Computed values

crystal & symmetry & method & effective mass of electrons [m_e] \\
\hline
BaSrCdSb$_{2}$ & Cmc2$_{1}$, no. 36 & HISS & 0.27 \\
BeZnSnSiAs$_{4}$ & I$\bar{4}$, no. 82 & r²SCAN-L & 0.30 \\
In4HfO8 & C2/m & HSE & 0.31 \\
Cs$_{3}$RbAu$_{2}$Sb$_{2}$ & Pm, no. 6 & r²SCAN & 0.56 \\